First-principles data

DFT (PBE) predicts that tetragonal CrB has a modulus of rigidity of 230 GPa and a modulus of elasticity in tension of 551 GPa.

r²SCAN+rVV10 predicts that CaPtTeO6 (space group P312) has a modulus of rigidity of 57 GPa and a modulus of elasticity in tension of 148 GPa.

DFT (r2SCAN) predicts that Hf2W3Re (space group P63/mmc) has a modulus of rigidity of 93.2 GPa and a modulus of elasticity in tension of 248 GPa.

DFT (r2SCAN) predicts that EuAlSi (space group P-6m2) has a modulus of rigidity of 50 GPa and a modulus of elasticity in tension of 118 GPa.

DFT (PBE) predicts that hexagonal Sc7Sn2B10 (space group P-6m2) has a modulus of rigidity of 117 GPa and a modulus of elasticity in tension of 275 GPa.

DFT (r2SCAN) gives LiNbO3-type MgSnO3 a modulus of rigidity of 99 GPa and a modulus of elasticity in tension of 250 GPa.

DFT (PBE) predicts that orthorhombic HfTa2V6 (space group Imma) has a modulus of rigidity of 25 GPa and a modulus of elasticity in tension of 71 GPa.

r²SCAN+rVV10 predicts that CsNa2Au3Bi2 (space group R-3m) has a modulus of rigidity of 10.9 GPa and a modulus of elasticity in tension of 27.6 GPa.

DFT (r2SCAN) gives cubic TlCaCl3 (space group Pm-3m) a modulus of rigidity of 14 GPa and a modulus of elasticity in tension of 35 GPa.

DFT (r2SCAN) predicts that tetragonal LaZnSb2 (space group P4/nmm) has a modulus of rigidity of 18 GPa and a modulus of elasticity in tension of 49 GPa.

DFT (r2SCAN) predicts that Pd2Pb (space group Pnma) has a modulus of rigidity of 25 GPa and a modulus of elasticity in tension of 69 GPa.

DFT (r2SCAN) gives trigonal Nb2CH (space group P3m1) a modulus of rigidity of 113 GPa and a modulus of elasticity in tension of 291 GPa.

DFT (r2SCAN) predicts that hexagonal LuHfTaB6 (space group P-6m2) has a modulus of rigidity of 243.1 GPa and a modulus of elasticity in tension of 552 GPa.

DFT (r2SCAN) gives GdNiP (space group I41md) a modulus of rigidity of 66 GPa and a modulus of elasticity in tension of 170 GPa.

DFT (r2SCAN) predicts that rhombohedral V3Re2Os2Al (space group R-3m) has a modulus of rigidity of 159 GPa and a modulus of elasticity in tension of 405 GPa.

DFT (r2SCAN) gives rhombohedral Pr2NiCoO6 (space group R-3) a modulus of rigidity of 80 GPa and a modulus of elasticity in tension of 210 GPa.

DFT (r2SCAN) predicts that hexagonal MgAuIn (space group P-62m) has a modulus of rigidity of 26 GPa and a modulus of elasticity in tension of 70 GPa.

DFT (r2SCAN) gives tetragonal Ti3RuPd4 (space group P4/mmm) a modulus of rigidity of 62 GPa and a modulus of elasticity in tension of 169 GPa.

r²SCAN+rVV10 predicts that trigonal In2BiPo2 (space group P-3m1) has a modulus of rigidity of 11 GPa and a modulus of elasticity in tension of 30 GPa.

r²SCAN+rVV10 gives rhombohedral MgAuScS3 (space group R3m) a modulus of rigidity of 13 GPa and a modulus of elasticity in tension of 36 GPa.

DFT (PBE) gives zircon-type ScAsO4 a modulus of rigidity of 67 GPa and a modulus of elasticity in tension of 173 GPa.

DFT (r2SCAN) gives orthorhombic Na3La3Sn2Ge (space group Pmc2_1) a modulus of rigidity of 28 GPa and a modulus of elasticity in tension of 69 GPa.

DFT (PBE) predicts that tetragonal HfGeSe (space group P4/nmm) has a modulus of rigidity of 72 GPa and a modulus of elasticity in tension of 176 GPa.

DFT (r2SCAN) predicts that orthorhombic MgAuGa (space group Pnma) has a modulus of rigidity of 26.1 GPa and a modulus of elasticity in tension of 71 GPa.